| Compound | Case | Method | Remark | Fermi-referenced Hf 4f binding energy of the solid minus the vacuum-referenced value for HfF4 gas [eV] |
|---|---|---|---|---|
| Ti3AlC(001)/a-HfO2/Ti3AlC(001) stack | Hf atom (bonded to 5 O at 2.05 to 2.26 Å, 1 Al at 3.07 Å and 1 Ti at 3.16 Å; 2.1 Å into the amorphous HfO2 from the electrode's outer plane) in a stack | r2SCAN ΔSCF | atoms' shifts narrowly missed their lab check; one small model of the interface; the stack's own moments are left out; a final state screened by an electron from the metal, up to 1 eV under the poorly screened one; the oxide's binding energies are probably too high | -9.79 |